{"compound": "hexagonal HfSiC₂", "space_group": "P6₃mc", "system": "boron-on-silicon substitution (site 2 of 2), 1/12 substitution", "method": "r2SCAN", "substitution energy [eV]": 3.55}
{"compound": "hexagonal Zr₅Ga₃", "space_group": "P6₃/mcm", "system": "titanium-on-zirconium substitution (8-fold site), 1/20 substitution", "method": "HSE06", "substitution energy [eV]": 0.10}
{"compound": "ScHf2ZrN4", "space_group": "P2/m", "system": "S substituting for N (next to 3 Hf, 1 Sc and 2 Zr), 1 in 16", "method": "r2SCAN", "remark": "doubtful", "substitution energy [eV]": 2.60}
{"compound": "In7GaSe5S3", "system": "Sn substituting for In (site 1 of 7) in a sheet, 1 in 14", "method": "r²SCAN+D3(BJ)-ATM", "substitution energy [eV]": 1.59}
{"compound": "hexagonal Ba₄OBr₆", "space_group": "P6₃mc", "system": "yttrium-on-barium substitution (10-fold site), 1/16 substitution", "method": "r2SCAN", "substitution energy [eV]": 2.79}
{"compound": "Sb2Se2Te", "space_group": "R3m", "system": "Pb substituting for Sb (next to 6 Se), 1 in 14", "method": "MACE-MPA-0+D3(BJ) (machine-learned potential)", "substitution energy [eV]": -0.49}
{"compound": "cubic Ni₃AuC", "space_group": "Pm3̄m", "system": "boron-on-carbon substitution, 1/7 substitution", "method": "r²SCAN+rVV10", "substitution energy [eV]": -0.25}
{"compound": "monoclinic Mn₄CrO₈", "space_group": "C2/m", "system": "nickel-on-manganese substitution (site 2 of 3), 1/8 substitution", "method": "r²SCAN+rVV10", "remark": "not the ground state", "substitution energy [eV]": 1.91}
{"compound": "trigonal ordered HfSe₁.₇₅Te₀.₂₅", "space_group": "P3m1", "system": "antimony-on-selenium substitution (site 6 of 7), 1/21 substitution", "method": "r²SCAN+D3(BJ)", "substitution energy [eV]": 2.96}
{"compound": "orthorhombic Ba₂CuO₃", "space_group": "Immm", "system": "cobalt-on-copper substitution, 1/5 substitution", "method": "r2SCAN", "substitution energy [eV]": -0.87}
{"compound": "tetragonal Cs₂Cd₂AsBi", "space_group": "P4mm", "system": "aluminum-on-cadmium substitution, 1/8 substitution", "method": "vdW-DF2", "remark": "doubtful: it includes the strain energy of another functional's geometry", "substitution energy [eV]": -0.14}
{"compound": "monoclinic Sr₅Zn₆", "space_group": "C2/m", "system": "magnesium-on-zinc substitution (site 3 of 3), 1/18 substitution", "method": "MACE-MPA-0 (machine-learned potential)", "substitution energy [eV]": 0.48}